{"formula": "Al(CH3)Cl2(ads) → AlCl2(ads) + CH3(ads) on Rh(211)", "xc": "harmonic transition-state theory on r²SCAN+rVV10//rev-vdW-DF2", "remark": "the same calculation in rev-vdW-DF2 missed its lab check on barriers; the slab's lower magnetic state isn't used", "base-10 logarithm of the forward reaction rate constant in s⁻¹ at 200 °C": 12.0, "base-10 logarithm of the forward reaction rate constant in s⁻¹ at 300 °C": 12.1, "base-10 logarithm of the forward reaction rate constant in s⁻¹ at 400 °C": 12.2, "base-10 logarithm of the per-site reverse rate constant in s⁻¹ at 300 °C and unit coverages": 6.8, "log10 of the reaction probability per incident gas molecule at 300 °C": 0.0}
{"formula": "isolated system of one neutral zinc atom and one neutral yttrium atom", "case": "lowest-lying electronic state obtained", "xc": "scalar-relativistic r²SCAN", "HOMO eigenvalue at an interatomic distance of 2 Å [eV]": -3.60, "HOMO eigenvalue at an interatomic distance of 2.2 Å [eV]": -3.65, "HOMO eigenvalue at an interatomic distance of 2.4 Å [eV]": -3.52, "HOMO eigenvalue at an interatomic distance of 2.6 Å [eV]": -3.34, "HOMO eigenvalue at an interatomic distance of 2.8 Å [eV]": -3.61}
{"formula": "aqueous conversion of [In(C2H3O3)(H2O)4]²⁺ (octahedral, singlet, ligand bound by 1 alcohol OH and 1 carboxyl O, protonated at coordinated alcohol O) to [In(C2H3O3)(H2O)6]²⁺ (capped trigonal prismatic, singlet, ligand bound by 1 carboxyl O, protonated at alcohol O)", "case": "balanced by liquid water; ligand, in any protonation state: glycolate", "xc": "ωB97M-V/SMD//B3LYP-D4 with 12 explicit outer waters and a learned potential's vibrations", "remark": "not checked against measurements; unsure by about 10 kJ/mol", "standard Gibbs free energy change at 25 °C [kJ mol⁻¹]": 24.0}
{"formula": "B segregated at the Σ5 (210)[001] symmetric tilt grain boundary in bcc W", "case": "one segregated atom for every 0.90 nm² of boundary", "xc": "DFT (r2SCAN)", "remark": "this method missed its lab check", "segregation energy at the most stable site, relative to an interstitial site in bulk W (negative = favorable segregation) [eV]": -4.20}
{"formula": "N2H4 on hydroxylated h-La2O3(0001) (10.0 OH/nm²)", "case": "molecular adsorption, coverage 0.83 nm⁻²", "xc": "RPBE-D3//r²SCAN+rVV10", "remark": "not checked against measurements; distant slab atoms move, so it may depend on the cell's size; one of several forms of this termination; the surface is metastable, as it has a lower form; a bond of the surface opens", "adsorption energy, defined as E(adsorbate/surface) − E(surface) − E(free adsorbate) [eV]": -0.91}
{"formula": "gas-phase dissociative electron attachment e⁻ + Ir(thd)(CO)2 → Ir(CO)2 + thd⁻", "case": "thd: 2,2,6,6-tetramethyl-3,5-heptanedionato", "xc": "ωB97M-V//ωB97X-D3(BJ)", "remark": "not checked against measurements", "thermodynamic energy threshold E_thr at 0 K [eV]": 1.67}
{"formula": "gas-phase reaction MoBr5 → MoBr4 + Br", "xc": "a collision-limit estimate on ωB97M(2)//PBE0-D3(BJ)", "remark": "not checked against measurements", "common logarithm of an upper bound on the high-pressure-limit rate constant in s⁻¹ at 200 °C": 1.3, "common logarithm of an upper bound on the high-pressure-limit rate constant in s⁻¹ at 300 °C": 3.8, "common logarithm of an upper bound on the high-pressure-limit rate constant in s⁻¹ at 400 °C": 5.5}
{"formula": "CHCC(ads) → CH(ads) + C2(ads) on Ru(0001)", "xc": "rev-vdW-DF2", "r‡(C–C), breaking bond [angstrom]": 2.40, "ν‡ (magnitude of the imaginary frequency, fixed slab) [cm⁻¹]": 201, "Bader charge on the adsorbate in the transition state (net) [e]": -1.25, "change in forward activation energy on including zero-point energy [eV]": -0.05}
{"formula": "single Sb-for-Co substitution 2.1 Å under the mixed Al–Co termination of CoAl(110)", "xc": "RPBE on rescaled rev-vdW-DF2 geometries", "remark": "the same calculation in rev-vdW-DF2 missed its lab check on pure metals; metastable, as a structure with a displaced host atom lies over 1 eV lower", "energy to replace one cobalt atom with antimony, referred to gaseous SbH3 less 3/2 H2 and to ferromagnetic solid cobalt [eV]": 2.05, "solute segregation energy (zero at the corresponding site 4.1 Å deep, negative where this site is more stable) [eV]": -1.30}
{"formula": "gaseous Ta(vinyl)Cl4⁻", "case": "doublet, anion of: tetrachloro(vinyl)tantalum", "xc": "ωB97X-D3(BJ)", "min. Hirshfeld spin on one Cl atom": 0.01, "max. Hirshfeld spin on any one Cl atom": 0.07}
{"formula": "GaN", "sg": "P63mc", "case": "wurtzite-type, compressed along [10-10] with transverse and shear stresses relaxed to zero", "xc": "DFT (r2SCAN)", "relative volume change at 0.8% compressive strain [%]": -0.4, "relative volume change at 2% compressive strain [%]": -1.0, "relative volume change at 4% compressive strain [%]": -2.0, "relative volume change at 6% compressive strain [%]": -3.0, "relative volume change at 8% compressive strain [%]": -4.0, "relative volume change at 10% compressive strain [%]": -5.0}
{"formula": "Si0.5Ge0.5(100)-(2×1):H with one H per dimer atom", "case": "surface Ge atom (bonded to H, Si and Ge, and to Al of the adsorbate; 0.2 Å above the adsorbate-free surface's top heavy atom) beside reacted AlMe3 (split into C2H6Al (on Ge) and CH3 (on Si)), adsorbed at an areal density of 0.82/nm²", "xc": "r²SCAN ΔSCF on r²SCAN+rVV10 geometries", "remark": "its lab check passed, but had no case like this; one random arrangement of the alloy; a 3p hole stands in for the 3d one; other products may be lower", "BE(Ge 3d5/2) relative to E_vac of the surface prior to adsorption (single-line experimental calibration) [eV]": 33.46, "Ge 3d5/2 relative binding energy (substrate line set to zero) [eV]": -0.17, "Ge 3d5/2 core-level shift excluding final-state screening, relative to the same line of the substrate [eV]": -0.41, "final-state (screening) contribution to the Ge 3d5/2 binding energy shift from the substrate line [eV]": 0.24}
{"formula": "gas-phase reaction Hf(CH3)2Cp2 + cyclo[OSiH2OSiH2] → Hf(OSiH2OSiH2(cyclo[CHCHCHCHCH]))(CH3)2Cp", "case": "second reactant: a molecular model of a siloxane ring of two Si; surface modeled: silica", "xc": "PBE0-D3(BJ)//ωB97X-D3(BJ)", "remark": "not checked against measurements", "H(TS) − H(separated reactants) at 298 K on the singlet (S = 0) surface [kJ mol⁻¹]": 60.1}
{"formula": "gas-phase dissociation SiH2(py)⁻ → SiH(py)⁻ + H", "case": "py: pyridine", "xc": "ωB97M-V//ωB97X-D3(BJ)", "remark": "not checked against measurements; spin-contaminated", "E_diss at 0 K [eV]": 3.10}
{"formula": "(111) slab in vacuum with 5 cation layers cleaved from bulk cubic ZrO2 (space group P-43m)", "case": "at -3% biaxial strain, bare, held to its symmetry", "xc": "PBEsol on r²SCAN+rVV10 geometries", "remark": "not checked against measurements", "E_rel of the parent bulk at equal strain (ref. unstrained bulk m-phase, P21/c) [meV per cation]": 137.9}
{"formula": "amorphous InGaZnO_x (In/Ga/Zn molar ratio 2/1/1)", "case": "O atom (bonded to 1 In and 2 Ga; to 1 In, 2 Ga and 1 Zn without the defect; 2.46 Å from the defect) at an O vacancy holding two H (charge +2; as one H on metal and a hydroxyl; the missing O was bonded to 1 In, 1 Ga and 1 Zn; nearest metals Ga at 1.8 Å, Zn at 2.1 Å, In at 2.1 Å, Ga at 3.0 Å and Zn at 3.6 Å)", "xc": "DFT (r2SCAN)", "remark": "not checked against measurements; a learned potential made the glass; includes a lasting rearrangement of the glass; without the cell's charged background, about 0.2 eV higher per unit of positive charge; with the core hole its sign may differ", "O 1s binding energy shift in the initial-state approximation, relative to the O mean in the pristine film [eV]": 0.33, "initial-state O 1s core-level binding energy shift relative to the same atom in the defect-free structure [eV]": 0.14}
{"formula": "amorphous HfO2 with 6.7×10¹⁴ OH/cm²", "case": "reaction HfCl4 → HfCl3* + Cl* at a full inhibitor layer of ethanol (bound by EtOH + OH* → C2H5O* + H2O; 5.9 per nm²), less one molecule per cell,, cell footprint 1.19 nm², gas pressure set to 10 Pa", "xc": "transition-state theory on ωB97M-V//r²SCAN+rVV10", "remark": "not checked against measurements; one patch of a glass that a learned potential made; the product can fall back, so it assumes a further step that takes 1 s; the top may be a constrained point on the way into the layer; with estimated vibrations", "log10 of the site-normalized net reaction rate in s⁻¹ at 150 °C, with competing channels neglected": 1.9, "log10 of the site-normalized net reaction rate in s⁻¹ at 250 °C, with competing channels neglected": -1.1, "log10 of the site-normalized net reaction rate in s⁻¹ at 350 °C, with competing channels neglected": -3.1}
{"formula": "defect complex of an oxygen vacancy and an added nitrogen atom near the a-Al2O3/a-InGaZn4O7 heterointerface", "case": "a-InGaZn4O7 side of interface 1, d = 2.2 Å", "xc": "TASK", "remark": "one site in one model; one charge is only metastable; the glass itself may hold the carrier; the passivant doesn't stay bonded at the defect; includes a wider rearrangement of the stack; the same calculation in HSE06 missed its lab check", "(+4/+3) charge transition level above the a-InGaZn4O7 VBM [eV]": -0.37}
{"formula": "uncovered (110) face of molybdenum", "case": "Ti atom (in Cl2Ti; bonded to 2 Cl, and to 4 Mo of the surface) of the adsorbed product of the step TiCl3* → TiCl2* + Cl* (earlier: TiCl4 dissociates at its bond to Cl), adsorbed at an areal density of 0.89/nm²", "xc": "r²SCAN on r²SCAN+rVV10 geometries", "remark": "the product may have lower forms", "ground-state q_Bader(Ti) [e]": 1.15, "final-state Bader charge of Ti, including the core-hole charge [e]": 0.80, "number of electrons gained by the adsorbate on core-hole formation from Bader analysis, which overestimates the charge transfer": 1.29}
{"formula": "amorphous In-Zn-O with In:Zn = 1:1", "case": "O atom (bonded to 1 In and 3 Zn; 3.67 Å from the defect) at interstitial H (charge -1; as a hydroxyl; nearest metals In at 2.3 Å, In at 2.7 Å, Zn at 2.8 Å, In at 2.8 Å and Zn at 3.0 Å)", "xc": "HSE06 on r²SCAN geometries", "remark": "such values missed their lab check; a learned potential made the glass; it may ionize in a larger cell; metals trap two of the electrons, and in HSE06 such forms are almost never as stable as charge +1; includes a lasting rearrangement of the glass", "nuclear quadrupole coupling constant C_Q of ¹⁷O [MHz]": -1.83}
{"formula": "quartz (SiO2)", "sg": "P3221", "case": "Sn_{Si}-H_{i} complex, charge +1, C1 symmetry, local vibrational mode: the highest of 2, mainly a stretch of O-H", "xc": "PBEsol at r²SCAN's lattice", "remark": "rough, as the stretch pulls hard on its neighbours", "harmonic vibrational wavenumber [cm⁻¹]": 3020}
{"formula": "gas-phase DEA reaction ZrCl2I + e⁻ → ZrCl2⁻ + I", "xc": "r²SCAN-D4//ωB97X-D3(BJ)", "remark": "not checked against measurements; includes a large, rough spin-orbit shift", "thermodynamic energy threshold E_thr at 0 K [eV]": 2.47}
{"formula": "gas-phase reaction Al(N(CH3)2)2(iPr-amd) → AlH(N(CH3)2)(iPr-amd) + CH3NCH2", "case": "iPr-amd: N,N'-diisopropylacetamidinate", "xc": "PBE0-D3(BJ)", "imaginary frequency of the transition state (magnitude) [cm⁻¹]": 357, "d(C–H) at the transition state for the bond being cleaved [angstrom]": 1.80, "d(Al–N) at the transition state for the bond being cleaved [angstrom]": 2.171, "Al–H distance in the transition state, forming bond [angstrom]": 1.701}
{"formula": "Sr10Al4Si6O", "sg": "Immm", "case": "r2SCAN structure, axes a < b < c", "xc": "PBEsol + Boltzmann transport with a constant mean free path", "remark": "not checked against measurements", "transverse orbital magnetoresistance Δρ/ρ at Bλ = 100 T nm (averaged over three axes) [%]": 2.4, "transverse orbital magnetoresistance Δρ/ρ at Bλ = 1000 T nm (averaged over three axes) [%]": 110, "three-axis-averaged longitudinal orbital magnetoresistance at Bλ = 100 T·nm [%]": 0.71, "three-axis-averaged longitudinal orbital magnetoresistance at Bλ = 1000 T·nm [%]": 18}
{"formula": "clean (111) facet of Pt", "case": "MoO2Cl2 adsorbed on a full inhibitor layer of butanethiol (bound by BuSH → C4H9S* + ½ H2; 5.4 per nm²), cell footprint 1.67 nm², gas pressure set to 10 Pa", "xc": "transition-state theory on optB88-vdW//r²SCAN+rVV10", "remark": "not checked against measurements; with estimated vibrations", "lg θ_eq for molecular adsorption at 400 °C, with no reactions considered": -8.2}
{"formula": "V_O defect in the interface region of a-Al2O3 on a-In3GaZn2O8", "case": "1.4 Å into the amorphous Al2O3 from interface 2, total charge 0, reaction: the O vacancy + H2 → 2 H on its cations", "xc": "hybrid DFT (HSE06)", "remark": "one path at one site in one model; not checked against measurements", "apparent activation energy relative to the separated neutral site and gas-phase H2 [eV]": 1.61, "energy of the final state with respect to the neutral site plus free H2 [eV]": -0.65}
{"formula": "dissociative electron capture by gaseous C2HCl3 to form the CCl2⁻ anion and neutral CHCl", "case": "parent molecule: trichloroethylene", "xc": "ωB97M-V//ωB97X-D3(BJ)", "remark": "not checked against measurements; a ground state's spin is unsure", "thermodynamic energy threshold E_thr at 0 K [eV]": 4.17}
{"formula": "near-interface Si dangling bond with three Si back-bonds at HfO2/Si(001)", "case": "0.7 Å into the Si from interface 2, the lower (001) face of Si against HfO2, total charge 0, reaction: Si-H → bare Si + H in a nearby bond", "xc": "HISS + transition-state theory with a kT/h prefactor", "remark": "one path at one site in one model; the same calculation in HSE06 missed its lab check", "base-10 logarithm of the zero-point-corrected forward rate in s⁻¹ at 125 °C": -13.2, "base-10 logarithm of the zero-point-corrected forward rate in s⁻¹ at 400 °C": -2.3}
{"formula": "halite-type ZnO with magnesium replacing 8.33% of the host cations", "case": "no applied stress, one SQS realization with cell contents Zn44Mg4O48", "xc": "r²SCAN+rVV10", "Bader charge of Zn (average) [e]": 1.33, "Bader charge of Mg (average) [e]": 1.75, "Bader charge of O (average) [e]": -1.37}
{"formula": "reactant complex of the gas-phase oxidative addition Mo(CH2CHCH2)Cp(CO) + CH3OH → MoH(CH2CHCH2)(CH3O)Cp(CO)", "case": "calculated as a singlet", "xc": "PBE0-D3(BJ)//ωB97X-D3(BJ)", "remark": "not checked against measurements", "ΔH(298 K) relative to separated reactants [kJ mol⁻¹]": -83.8}
{"formula": "gaseous Pt(acac)⁻", "case": "triplet, anion of: (acetylacetonato)platinum", "xc": "ωB97X-D3(BJ)", "platinum–oxygen distance (centre to ligand) [angstrom]": 2.211, "O-Pt-O bond angle [deg]": 87}
{"formula": "N dopant at the O site of amorphous In-Ga-O with cation ratio In:Ga = 2:1", "case": "O site, d(O–In) = 2.08, 2.14, 2.15, 2.40 Å in the pristine structure", "xc": "HSE06 (relaxed in HSE06)", "remark": "a learned potential made the glass; not checked against measurements, and a related check on crystals missed; the RPA puts such levels lower in energy; one site in one model", "E_c − ε(+/-) [eV]": 0.95}